Simulation summary

FeTi2Si2 (P4/mbm) was studied in DFT-PBEsol, where its length of lattice vector a equals 5.984 angstrom, its unit-cell edge length c equals 3.781 angstrom, its ρ equals 5.095 g cm⁻³ and its mean nearest-neighbour distance equals 2.384 angstrom.
Within PET-OMat-S (machine-learned potential), AgCu2Au (P4/mmm, no. 123) is found to have an atomic volume of 14.8 Å³/atom.
IrFe5 (Amm2, no. 38) was studied in DFT-r2SCAN (remark: doubtful), where its net spin moment equals 2.23 Bohr magnetons per atom.
HfYGe (P4/nmm, no. 129) (keeping the YTiGe lattice) was studied in DFT-PBEsol, where its compression modulus equals 126 GPa.
Within DFT-r2SCAN, AuPd2Pt (P4/mmm, no. 123) (+3% isotropic strain within the (001) plane) is found to have a strain perpendicular to the (001) plane of -4.636 %.
Within DFT-r2SCAN, Ti3Sr2BaO9 (P-3m1, no. 164) (remark: doubtful) is found to have a harmonic mean of the directional hole effective masses of 1.166 mₑ.
Within DFT-r2SCAN, SnSi6C3Ge4 (R3m) is found to have a computed bandgap of 0.00 eV.
Within SevenNet-0 (machine-learned potential), BiNaSTe (R3m, no. 160) is found to have a lowest ω_opt(Γ) (< 0 if imaginary) of 53.66 cm^-1.
InTeS (P21/c) was studied in DFT-r2SCAN, where its length of lattice vector a equals 7.183 angstrom, its b equals 5.327 angstrom, its unit-cell edge length c equals 8.814 angstrom, its ρ equals 5.405 g cm⁻³, its mean nearest-neighbour distance equals 2.624 angstrom and its cell angle beta (conventional cell) equals 90.10 °.
Fe3Au8 (C2/m) (on the lattice of Fe3Pd8) was studied in DFT-PBEsol, where its compression modulus equals 311 GPa.
Within PET-OMat-S (machine-learned potential), Cu3NiMg2 (R-3m, no. 166) is found to have a lowest ω_opt(Γ) (< 0 if imaginary) of 98.44 cm^-1.
NaMnSi2O6 (C2/c) (spins alternating (001) planes) was studied in DFT-r2SCAN, where its highest spin magnetic moment among all atomic sites equals 3.701 μB and its E − EFM (FM-initialized reference) equals 1.34 meV per Mn atom.
C16H12N8Se2 (P-1, no. 2) (at 4.5 GPa) was studied in HSE06+D3, where its atomic volume equals 8.9 Å³/atom.
Re2Pt2Se5Te3 (P3m1, no. 156) was studied in rev-vdW-DF2, where its ρ equals 9.447 g cm⁻³, its mean nearest-neighbour distance equals 2.609 angstrom, its length of lattice vector a equals 3.554 angstrom, its unit-cell edge length c equals 24.75 angstrom and its mean Pt-site bond distance (CN = 6) equals 2.609 angstrom.
CdCr2C (R3m, no. 160) was studied in HISS (remark: doubtful: the cell isn't fully relaxed), where its atomic volume equals 13.2 Å³/atom.
Within DFT-r2SCAN, Ti4O5 (I4/m, no. 87) is found to have an E_form of -2.98 eV per atom.